Simulation summary

r²SCAN+rVV10 run on Ir adatom (single) on Ir(111), top layer Ir_3In in composition (remark: the added element's arrangement is assumed) finished: distance to the nearest Ir atom (at its lowest site) = 2.48 Å, height above the clean surface's outermost atom (at its lowest site) = 1.28 Å, Bader charge (at its lowest site) = -0.23 e, magnitude of its Hirshfeld spin moment (at its lowest site) = 0.95 μB